Computed values

- AlGaIn2S6 (space group No. 146): DFT (PBE) m_e* 0.09 m₀
- MgS3Zn2 (space group No. 156), neutral Zn vacancy (site 2 of 2), biaxially strained by +1% in the (0001) plane ({111} in cubic notation), cell of 24 atoms: DFT-LDA mean radial shift ⟨Δr⟩ of the defect's first neighbours (negative if inward) -0.032 angstrom, largest displacement of a host atom 0.111 angstrom